Ti + Ru system (two neutral atoms in free space), lowest electronic state found, head-on collision, vs. center-of-mass energy / scalar-relativistic Hartree-Fock (remark: not checked against measurements) / closest-approach distance at 10 eV 1.455 Å / closest-approach distance at 30 eV 1.241 Å / closest-approach distance at 100 eV 1.006 Å / closest-approach distance at 300 eV 0.800 Å / closest-approach distance at 1000 eV 0.588 Å / closest-approach distance at 3000 eV 0.4048 Å
thermal ALD of IrSi on Si-terminated IrSi(011) (b < a < c setting) using IrCl(CO)3 followed by Si3H8, doses: 10 Pa for 2 s then 100 Pa for 10 s, with 5 s purges / a mean-field microkinetic model on r2SCAN+rVV10//rev-vdW-DF2 (worse than guessing on published processes) (remark: this model missed its lab check; growth from the precursor alone may be false; the model has no sink for the precursor's carbon, so any that stays limits growth; some by-products' volatility is assumed; unlimited, CVD-like growth from an endless supply of gas, off the film's composition; the amount may depend on the film's assumed reach) / net Ir deposition per ALD cycle at 400 °C 45 atoms/nm² / net Si deposition per ALD cycle at 400 °C 74 atoms/nm²
interstitial O atom in a TaN(001)/amorphous HfO2/TaN(001) structure with 4.8 O/nm² added, 1.9 Å from the outermost atomic plane of the electrode at interface 2, 8.0×10¹³ cm⁻² / DFT-PBEsol (remark: one site in one model) / number of electrons transferred from the defect to the electrode (Bader) -1.07 / qB(O), the net Bader charge -1.21 e
Co + Pd system (two neutral atoms in free space), lowest state found, referenced to the free atoms / scalar-relativistic Hartree-Fock (remark: not checked against measurements) / E_int at R = 0.7 Å 561.7 eV / E_int at R = 0.8 Å 324.5 eV / E_int at R = 0.9 Å 196.9 eV / E_int at R = 1 Å 124.0 eV / E_int at R = 1.1 Å 80.02 eV / E_int at R = 1.2 Å 51.99 eV
the transition state for diffusion of H into the ferromagnetic Co(0001) surface, 2.1 H atoms/nm², between its most stable site up to 2.15 Å deep and that 2.15 to 4.3 Å deep / rev-vdW-DF2 / max. host atom displacement 0.11 Å / elastic energy of the host crystal 0.23 eV
AlN(0001), with NH2 on three in four of the top Al atoms and NH3 on the rest, reaction MoO2Br2 → MoO2Br2* (in which the surface's N-H bond parts), 1.00 nm² cell, gas at 10 Pa / transition-state theory on r2SCAN+rVV10 (remark: this method missed its lab check on sticking probabilities; includes a surface proton's move; the polar slab has an unscreened field; with estimated vibrations) / log10 of the prefactor of the reaction from the adsorbed state in s⁻¹ at 250 °C 13.7 / log10 of the first-order rate constant for reaction of the adsorbed species, in s⁻¹, at 250 °C 7.3
breaking of the Si-Ge bond in a cluster model of SiGe, SiH(GeH3)F-GeH3, on reaction with OH⁻ in the aqueous phase, 3 additional explicit water molecules, 1 M etchant, associative mechanism / ωB97M-V/C-PCM//B3LYP-D4 (remark: this method missed its lab check) / relative Gibbs energy of the pre-reactive complex (25 °C, separated reactants as zero) 36.3 kJ/mol / free-energy difference at 25 °C (first intermediate, an adduct, minus separated reactants) -32.8 kJ/mol / Gibbs free energy of TS2 (Si–Ge bond cleavage) relative to the separated reactants at 25 °C -26.9 kJ/mol / relative Gibbs energy ΔG of INT2 (bond cleaved, incoming group bound to the central atom, 25 °C, separated reactants as zero) -34.2 kJ/mol / Gibbs energy ΔG of transition state 3 (hydrogen transfer step) with respect to infinitely separated reactants at 25 °C -26.6 kJ/mol / Gibbs free energy change from the separated reactants to the product complex at 25 °C -105.1 kJ/mol
F atom transfer from adsorbed SiClF2 to the Si-terminated NbSi2(10-12) surface, leaving SiClF* / optB88-vdW//rev-vdW-DF2 (remark: the same calculation in rev-vdW-DF2 missed its lab check) / forward barrier Ea,fwd, referenced to the adsorbed reactant 0.27 eV
clean 2×1-reconstructed Si(001), reaction NH3(g) → NH2* + H* (dissociative adsorption) at facing atoms of two dimer rows (bare Si and bare Si), periodic cell with a 2.36 nm² cross section / RPBE//r2SCAN+rVV10 (remark: not checked against measurements) / reactant adsorption energy (negative if bound) -1.09 eV
dissociative electron attachment to gas-phase BOF2 yielding F⁻ and BOF / PBE0-D3(BJ)//ωB97X-D3(BJ) (remark: not checked against measurements) / thermochemical reaction threshold ΔE(0 K) 0.00 eV
MoBr on Mo(110) with 23.2 preadsorbed B atoms per nm², simulation cell of 1.12 nm² in the surface plane / rev-vdW-DF2 / shortest Mo–B bond length between adsorbate and surface 2.19 Å / shortest bond between an Mo atom of the adsorbate and an Mo atom of the surface 3.02 Å / Mo–Br bond distance in the adsorbate 2.40 Å
Ne + Cs system (two neutral atoms in free space), lowest electronic state found, head-on collision, vs. center-of-mass energy / scalar-relativistic PBE0 (remark: not checked against measurements) / closest-approach distance at 1 eV 2.283 Å / closest-approach distance at 3 eV 1.979 Å / closest-approach distance at 10 eV 1.629 Å / closest-approach distance at 30 eV 1.296 Å / closest-approach distance at 100 eV 0.988 Å / closest-approach distance at 300 eV 0.754 Å
O-substituted wurtzite Ga0.75Sc0.25N (anion-site fraction 12.5%) with compensating cation vacancies (cation-site fraction 4.17%), zero external stress, random alloy modelled by one Ga34Sc12N42O6 SQS, no domain walls / r2SCAN+rVV10 (remark: not checked against measurements) / C11 273 GPa / C12 133 GPa / C13 106 GPa / C33 239 GPa / C44 76 GPa
gas-phase reaction cyclo[C(CH2CH3)(SiI3)CHCHCHCH] → cyclo[CHCHCHCHCI(CH2CH3)] + SiI2 / ωB97M-V//PBE0-D3(BJ) (remark: not checked against measurements) / molar reaction enthalpy at 298 K 271.9 kJ/mol
amorphous SiO2 with 1.4 free OH per nm², one impact of a neutral 25 eV Ar atom, incident along the normal, on a line that passes 0.34 Å from O 0.6 Å below the top and 1.46 Å from Si 1.2 Å below the top, slab at 0 K, at the moment of the greatest force on the projectile / DFT (r2SCAN) (remark: not checked against measurements; one trajectory, not a mean; a learned potential made the glass) / potential energy change ΔE_pot from the resting slab and far-off projectile 8.94 eV
the aqueous cleavage of the Si-H bond of SiH3-H by F⁻, 3 further explicit waters, etchant at 1 mol/L, associative path / LC-ωPBE-D3(BJ)/SMD//B3LYP-D4 (remark: this method missed its lab check; the change with temperature is unreliable) / log10 k (Eyring, per bond, k in s⁻¹, 80 °C, 1 M etchant) -5.0
gas-phase dissociative electron attachment e⁻ + InMe(NH2) → In(NH2) + CH3⁻ / PBE0-D3(BJ)//ωB97X-D3(BJ) (remark: not checked against measurements) / thermochemical reaction threshold ΔE(0 K) 0.89 eV
β-Si3N4(0001) surface with 6.0 NH2 and 6.0 NH groups per nm², Cl atom (bonded to Ge; Cl-Ge 2.19 Å; one of 2 alike) of intact adsorbed GeCl4, adsorbate coverage of 0.67 per nm² / PBEsol ΔSCF on r2SCAN+rVV10 geometries (remark: its lab check passed, but had no case like this; a bond of the surface opens) / Cl 2p3/2 core-level binding energy (CLBE, from the surface's pre-adsorption vacuum level, aligned to one measured peak) 202.60 eV
single platinum solute atom on a substitutional site 4.6 Å below the (100) surface of tungsten / r2SCAN+rVV10 on rescaled rev-vdW-DF2 geometries (remark: the same calculation in rev-vdW-DF2 missed its lab check on pure metals) / Pt_W defect formation energy with chemical potentials from solid Pt and solid W 0.84 eV
GaN in the flat-layer P6_3/mmc-type hexagonal structure (planarity imposed), 4.17% of cation sites occupied by Yb, zero stress, one Ga46Yb2N48 special quasirandom structure (SQS) / HSE06 on r2SCAN+rVV10 geometries (remark: not checked against measurements; 4f levels left out) / valence-band-edge shift from the wurtzite phase, referenced to the anions 0.59 eV / conduction band minimum relative to that of the wurtzite phase, anion-aligned -0.03 eV
Be-doped polar orthorhombic Hf0.5Zr0.5O2 (Pca2₁) with Be on 3.12% of cation sites and charge-compensating vacancies on 1.56% of O sites, (001)-oriented film, ε = -2% (biaxial), one Zr16Hf15BeO63 special quasirandom structure, monodomain, x1 along the long cell axis, x3 along P referenced to fluorite / DFT (r2SCAN) (remark: not checked against measurements) / C11 415 GPa / C22 390 GPa / C33 403 GPa / C23 140 GPa / C13 123 GPa / C12 179 GPa
free-standing (101) slab of polar orthorhombic (Pca21) HfO2 with 8 cation layers, polar c axis, 1 O replaced with F (2 F per O) on each face of a 36 Å² surface cell / PBEsol on r2SCAN+rVV10 geometries (remark: not checked against measurements) / bulk energy difference ΔE, parent phase minus monoclinic (P21/c) phase 60.0 meV per cation
non-crystalline In–Ga–Zn oxide with [In]:[Ga]:[Zn] = 4:2:3, O atom (bonded to 1 In, 1 Ga and 1 Zn; 2.55 Å from the defect) at an O vacancy holding two H (charge +2; as one H on metal and a hydroxyl; the missing O was bonded to 3 In; nearest metals In at 2.0 Å, In at 2.2 Å, In at 2.2 Å, Ga at 3.0 Å and Zn at 3.1 Å) / LAK on r2SCAN geometries (remark: such values missed their lab check; a learned potential made the glass; the sign means little, as η is near 1) / C_Q(¹⁷O) -4.87 MHz
Ir (space group Fm-3m) / PBEsol + non-self-consistent spin-orbit coupling on rescaled r2SCAN geometries (remark: not checked against measurements) / bulk Sharvin conductance per unit area in the [111] direction at 300 K 1.83 ×10¹⁵ S/m²
Al2NiLu (space group Cmcm, no. 63), after r2SCAN structural relaxation, unit cell with a < c < b / LAK / Fermi velocity averaged over the Fermi surface 6.04 ×10⁵ m/s
CH3CH(CH3)NC(CH3)NC(CH2)CH3/CoSi(100) with mixed Co/Si termination / rev-vdW-DF2 / net Bader charge of the adsorbate -0.87 e / adsorbate-induced work function change, one adsorbate per 1.56 nm² -0.79 eV / maximum harmonic vibrational wavenumber of the adsorbate 3101 cm⁻¹
4H-SiC (space group P63mc), interstitial Fe, net spin 3 μB at charge +1 and 2 μB at charge 0, in a metastable form at charge 0 / HISS (remark: such barriers missed their lab check, and real ones can be far lower) / ΔEb for electron capture, q = +1 (classical, from potential energy curves along the configuration coordinate) 0.36 eV / Marcus-theory energy barrier to electron capture, initial charge +1 0.23 eV / classical hole capture barrier at charge 0 from the configuration coordinate diagram 2.39 eV
O interstitial near the amorphous HfO2/amorphous In3GaZn2O8 interface, 2.8 Å from interface 1 in a-HfO2, coordinated by 3 Hf and 1 O in the +2 charge state and by 3 Hf in the -2 charge state / TASK (remark: one site in one model; a metastable level in HSE06; the glass itself may hold the carrier; includes a wider rearrangement of the stack; the defect moves or rebonds away from this site; the same calculation in HSE06 missed its lab check) / (-1/-2) charge transition level above the VBM of amorphous In3GaZn2O8 0.06 eV
hydroxyl-covered (0001) face of alpha-Al2O3 bearing 15.3 bridged OH groups per square nanometre, F atom (in F4HMoO; bonded to Mo; accepting an H bond from O; one of 3 alike) of the adsorbed product of the step O-MoF5* + H2O → O-MoF4(OH)* + HF (earlier: MoF6 binds at O-H and loses F as HF), adsorbate coverage of 0.73 per nm² / HSE06 ΔSCF on r2SCAN+rVV10 geometries (remark: its lab check passed, but had no case like this; the product may have lower forms; less sure, as electrons probably drifted into a level that the hole pulls down) / F 1s core-level binding energy (CLBE, from the surface's pre-adsorption vacuum level, aligned to one measured peak) 689.54 eV
non-crystalline In–Ga–Zn oxide with [In]:[Ga]:[Zn] = 1:1:4, O atom (bonded to 1 In, 2 Ga and 1 Zn; 2.70 Å from the defect) at interstitial H (charge -1; as H on metal; nearest metals Zn at 1.7 Å, In at 1.8 Å, Zn at 2.6 Å, Ga at 3.2 Å and Zn at 3.2 Å) / HSE06 on r2SCAN geometries (remark: such values missed their lab check; a learned potential made the glass; usually not the lowest form at this charge) / C_Q(¹⁷O) 1.03 MHz
otherwise H-passivated (110) surface of Ge, band of the symmetric Ge-H stretch of GeH3 bonded to Ge (one mode per cell) at the reacting site before the step GeH3* → GeH* + H2(g) (at two bonded surface atoms (Ge-GeH3 and Ge-H)), lateral cell size 1.4 nm² / DFT-PBEsol / average bond length for the stretching mode 1.539 Å
gaseous AlMe(CF3), name: methyl(trifluoromethyl)aluminium / ωB97M-V//ωB97X-D3(BJ) / energy change of the cation on relaxation from the neutral geometry (with rearrangement) -2.30 eV / ΔE for anion relaxation from the neutral equilibrium structure -0.39 eV